Computed values

Crystal; Space group; System; Theory; Remark; Result
BaPt2Ga2; I4/mmm; neutral Ba interstitial, 25-atom cell; HISS; -; density of states within about 0.4 eV of the Fermi level 0.347 states/eV per atom
HfZr2Ti2N5; I4mm; Ti_{Zr}^0 (site 2 of 2), 50-atom supercell; HSE06; -; density of states within about 0.4 eV of the Fermi level 0.336 states/eV per atom
Sr2Ag4SnGe3; P-4m2; -; rev-vdW-DF2; -; density of states within about 0.4 eV of the Fermi level 0.415 states/eV per atom
La2Au4GaGe3; P-4m2; Tl substituting for Ga, 1 in 4; HSEsol; -; density of states within about 0.4 eV of the Fermi level 0.286 states/eV per atom
Sn7Ge2Si5; Imm2; Al_{Sn} (site 6 of 7), site fraction 1/14; r²SCAN+SOC; -; density of states within about 0.4 eV of the Fermi level 0.122 states/eV per atom
Ni4Au3Al; Fmmm; -; PBEsol; doubtful: the average over energy may be far from the value at the Fermi level itself, and can even change the other way; density of states within about 0.4 eV of the Fermi level 0.852 states/eV per atom
A15 V3Pt; -; Pb_{Pt}, site fraction 1/8; r²SCAN+rVV10; -; density of states within about 0.4 eV of the Fermi level 1.084 states/eV per atom
TiMo5Ge2; P-4m2; V_{Mo}^0 (next to 4 Ge, 8 Mo and 2 Ti), 32-atom supercell; EV93; -; density of states within about 0.4 eV of the Fermi level 0.578 states/eV per atom
VRh7; Fm-3m; neutral V vacancy, 32-atom cell; PBEsol; -; density of states within about 0.4 eV of the Fermi level 1.071 states/eV per atom
Hf6Al2N; Fm-3m; neutral C interstitial, 36-atom cell; HSE06; -; density of states within about 0.4 eV of the Fermi level 0.534 states/eV per atom
SrCa2Mg9; R-3m; -; PBEsol; -; density of states within about 0.4 eV of the Fermi level 0.622 states/eV per atom
La2Pt3InSi4; C222; As_{Si} (site 3 of 3), site fraction 1/12; PBEsol; -; density of states within about 0.4 eV of the Fermi level 0.302 states/eV per atom
VPt2Pd; P4/mmm; neutral vanadium on the Pd site, 32-atom supercell; r²SCAN; -; "density of states within about 0.4 eV of the Fermi level 0.847 states/eV per atom; spin polarisation near the Fermi level 63.87 %; net spin moment of the cell 14.4 μB; largest spin moment on one atom 1.817 μB"
TaAu5; P4/mmm; V_{Au}^0 (site 2 of 3), 24-atom supercell; r²SCAN; -; density of states within about 0.4 eV of the Fermi level 0.446 states/eV per atom
Mg2YSnN; P4/mmm; neutral Y vacancy, 30-atom cell; HSE06; -; density of states within about 0.4 eV of the Fermi level 0.228 states/eV per atom
MgTiZn6; P4/mmm; Ca_{Mg}, site fraction 1/4; vdW-DF2; -; density of states within about 0.4 eV of the Fermi level 0.599 states/eV per atom
Sr2Zn3Al4Si; P-4m2; Si_{i}^0, 30-atom supercell; r²SCAN+SOC; -; density of states within about 0.4 eV of the Fermi level 0.298 states/eV per atom
Sr2Pd4AuGa3; P-4m2; V_{Sr}^0, 30-atom supercell; HSE06; -; density of states within about 0.4 eV of the Fermi level 0.340 states/eV per atom
TiPtAl; P63/mmc; V_{Ti}^0, 36-atom supercell; PBEsol; -; density of states within about 0.4 eV of the Fermi level 0.704 states/eV per atom
SnGe6; Imm2; -; TM; -; density of states within about 0.4 eV of the Fermi level 0.051 states/eV per atom
Pt12GaPbAl2; I4/mmm; -; r²SCAN; -; "density of states within about 0.4 eV of the Fermi level 0.528 states/eV per atom; energy of mixing from Pt6PbAl and Pt6GaAl in the P4/mmm structure 13.57 meV/atom"
PtAgBi2O6; R3; neutral B interstitial, 30-atom cell; LDA; -; density of states within about 0.4 eV of the Fermi level 0.053 states/eV per atom
Nb2V2C3; C2/m; -; optB88-vdW; -; density of states within about 0.4 eV of the Fermi level 0.514 states/eV per atom
CrMnPd6; P4/mmm; Co substituting for Cr, 1 in 4; r²SCAN; -; "density of states within about 0.4 eV of the Fermi level 1.019 states/eV per atom; spin polarisation near the Fermi level 8.67 %; net spin moment of the cell 33.75 μB; largest spin moment on one atom 4.304 μB"